With EAM (force field), we obtain for Ta3W2Pt5 (P4/mmm) (biaxially strained by -2.25% in the (001) plane) (remark: doubtful: it relaxed to a cell whose proportions differ from the given one's by over 8%) an E_strain of 11.99 meV/atom and an average in-plane stress (tensile positive) of -5.593 GPa.
With PET-OMAD-S (machine-learned potential), we obtain for GaSc3O6 (R3) (-1% biaxial strain in the (0001) plane) an E_strain of 2.556 meV/atom and an average in-plane stress (tensile positive) of -3.692 GPa.
With revPBE, we obtain for a sheet of WS2 (isotropic in-plane strain of +3%) an E_strain of 26.88 meV/atom and a mean normal membrane stress (tension positive) of 4.566 N/m.
Calculations on GaScAl2O6 (R3) (biaxially strained by +0.8% in the (11-20) plane) with PBE yield an E_strain of 1.213 meV/atom and an average in-plane stress (tensile positive) of 2.724 GPa.
With GFN1-xTB (tight binding), we obtain for fluorite-type NiSi2 (biaxially strained by -2.4% in the (110) plane) an E_strain of 3.944 meV/atom and an average in-plane stress (tensile positive) of -1.462 GPa.
With PET-MAD-S 1.6 (machine-learned potential), we obtain for ordered Hf0.75Ti0.25N (R-3m) (+2.4% equibiaxial strain in (10-10), other strain components zero) an E_strain of 20.57 meV/atom and an average in-plane stress (tensile positive) of 11.70 GPa.
Calculations on ordered ZrTa0.5Nb0.5N2 (P-6m2) (biaxially strained by +1.5% in the (11-20) plane) with PET-OMat-S (machine-learned potential) yield an E_strain of 8.396 meV/atom and an average in-plane stress (tensile positive) of 7.655 GPa.
With r2SCAN, we obtain for ordered SrHf0.5Ti0.5O3 (Amm2) (biaxially strained by -0.75% in the (001) plane) an E_strain of 1.752 meV/atom and an average in-plane stress (tensile positive) of -2.660 GPa.
With r2SCAN, we obtain for ordered Sn0.25Ge0.25Si0.5O2 (C2) (biaxially strained by +2% in the (010) plane) an E_strain of 0.674 meV/atom and an average in-plane stress (tensile positive) of 0.725 GPa.
With PET-OMAD-S (machine-learned potential), we obtain for Y5Pb3 (P6_3/mcm) (+3% equibiaxial strain in (10-10), other strain components zero) an E_strain of 19.48 meV/atom and an average in-plane stress (tensile positive) of 3.410 GPa.
Calculations on orthorhombic Tl2Ba2CuO6 (Cmce) (-2.4% equibiaxial strain in (001), other strain components zero) with PET-MAD-S 1.6 (machine-learned potential) yield an E_strain of 12.07 meV/atom and an average in-plane stress (tensile positive) of -5.394 GPa.
With PBEsol, we obtain for ordered Hf0.5Zr0.5Se2 (I-4m2) (+2.25% equibiaxial strain in (001), other strain components zero) an E_strain of 15.87 meV/atom and an average in-plane stress (tensile positive) of 4.242 GPa.
Calculations on cubic BaTiO3 (uniaxial strain ε = -1% along [001]) with rigid-ion Morse (force field) yield an E_strain of 0.546 meV/atom and a uniaxial tensile stress (negative in compression) of -1.376 GPa.
With Stillinger-Weber (force field), we obtain for ZnSe (biaxially strained by +3.6% in the (001) plane) an E_strain of 17.77 meV/atom and an average in-plane stress (tensile positive) of 3.516 GPa.
With PET-OMat-S (machine-learned potential), we obtain for TaWMo2Si8 (Pmmm) (biaxially strained by +0.75% in the (100) plane) an E_strain of 1.883 meV/atom and an average in-plane stress (tensile positive) of 2.885 GPa.
Calculations on HgBr2 (P4_2/nmc) (biaxially strained by -2% in the (001) plane) with LDA yield an E_strain of 1.347 meV/atom and an average in-plane stress (tensile positive) of -0.360 GPa.